First-principles data

MnFeGa12 (Amm2)
functional: hybrid DFT (HSE06)
density of states within about 0.4 eV of the Fermi level: 0.235 states/eV per atom

Nb3Co (Pm-3n)
functional: MS-B86bl
density of states within about 0.4 eV of the Fermi level: 0.995 states/eV per atom

Sr3Pd7Si2 (C2/m), Ga_Si, 1 in 6
functional: DFT (r2SCAN)
density of states within about 0.4 eV of the Fermi level: 0.373 states/eV per atom

LaPtInGa2 (P4/nmm), neutral Pt_La, 30-atom cell
functional: DFT (r2SCAN)
density of states within about 0.4 eV of the Fermi level: 0.424 states/eV per atom

Zr5Sb3As (P6_3/mcm), Bi_Sb, 1 in 12
functional: DFT-PBEsol
density of states within about 0.4 eV of the Fermi level: 0.553 states/eV per atom

Mn2CoPd2Ni3 (Pmm2), neutral V_Mn (next to 2 Co, 4 Ni and 6 Pd), 32-atom cell
functional: r2SCAN+rVV10
density of states within about 0.4 eV of the Fermi level: 0.686 states/eV per atom
spin polarisation near the Fermi level: -50.76 %
net spin moment of the cell: 45.11 μB
largest spin moment on one atom: 3.981 μB

Cd4SnS3Te2 (Cm), neutral Cd vacancy (site 4 of 4), 30-atom cell
functional: OFR2
density of states within about 0.4 eV of the Fermi level: 0.238 states/eV per atom

Ti3Pd4Ag (Pmma), Au_Pd (site 2 of 2), 1 in 16
functional: r2SCAN+D3(BJ)-ATM
density of states within about 0.4 eV of the Fermi level: 0.704 states/eV per atom
spin polarisation near the Fermi level: 18.22 %
net spin moment of the cell: 7.506 μB
largest spin moment on one atom: 0.780 μB

Y7Sc7Te2Se12 (R3), far pair
functional: HSEsol
density of states within about 0.4 eV of the Fermi level: 0.448 states/eV per atom

Fe5Co (P-3m1), Zn_Co, 12.5% Zn
functional: DFT-PBEsol
remark: doubtful
density of states within about 0.4 eV of the Fermi level: 1.267 states/eV per atom
spin polarisation near the Fermi level: 2.83 %
net spin moment of the cell: 7.254 μB
largest spin moment on one atom: 1.358 μB

MgLaNi2Si2 (P-3m1)
functional: DFT (r2SCAN)
density of states within about 0.4 eV of the Fermi level: 0.572 states/eV per atom

SrW4O12 (Im-3m), neutral H_i, 34-atom cell
functional: MVS
remark: doubtful: the cell's symmetry or starting geometry may have kept it from a lower structure
density of states within about 0.4 eV of the Fermi level: 0.208 states/eV per atom

Ti2PtPdIn2 (P-6m2), Ga substituting for In (next to 3 Pd, 2 Pt and 6 Ti), 1 in 12
functional: DFT-PBEsol
density of states within about 0.4 eV of the Fermi level: 0.725 states/eV per atom

V3Pd2 (I4/mmm), Ti_V (13-fold site), 1 in 15
functional: r2SCAN+SOC
density of states within about 0.4 eV of the Fermi level: 0.869 states/eV per atom

Hf6InN (R-3), neutral V_N, 32-atom cell
functional: DFT-PBEsol
density of states within about 0.4 eV of the Fermi level: 0.863 states/eV per atom

Li2PdSb (F-43m), neutral V_Li (next to 4 Li and 4 Sb), 32-atom cell
functional: r2SCAN+D3(BJ)
density of states within about 0.4 eV of the Fermi level: 0.314 states/eV per atom